DFT results

Crystal, Space group, System, Functional, Remark, Result
La₂MgO₂Se₂, "P4̄m2, #115", -, r2SCAN meta-GGA, -, electron polaron mass 1.5 m_0
NbNiB2, Pnma, electrons, r²SCAN + SOC, "The undoped crystal's own electrons and holes change the coefficient by 10 μV/K or more up to 10²¹ per cm³ at 300 K, up to 10²¹ at 600 K and up to 10²¹ at 900 K, and the second set's often at heavier doping and lower temperature too. Those values hang on the overlap, and on giving electrons and holes the same relaxation time. r2SCAN can close a real gap", S at carrier concentration 1e+18 cm⁻³ and T = 900 K -5 μV K⁻¹; S at carrier concentration 1e+19 cm⁻³ and T = 900 K -5 μV K⁻¹; S at carrier concentration 1e+20 cm⁻³ and T = 900 K -6 μV K⁻¹; S at carrier concentration 1e+21 cm⁻³ and T = 900 K -9 μV K⁻¹